formula & space group & system & method & result \\
\hline
hexagonal Dy₃NiGaS₇ & P6₃, no. 173 & - & r2SCAN & square root of the per-axis mean-square displacement (MSD) of Dy at 0 K 0.036 Å; square root of the per-axis mean-square displacement (MSD) of Ni at 0 K 0.046 Å; square root of the per-axis mean-square displacement (MSD) of Ga at 0 K 0.042 Å; square root of the per-axis mean-square displacement (MSD) of S at 0 K 0.050 Å \\
Mn3Nb6O11 & P-3m1 & at 600 K & r2SCAN+U & frequency ω at which the normalized cumulative κL reaches 50% 66 1/cm; frequency ω at which the normalized cumulative κL reaches 90% 205 1/cm \\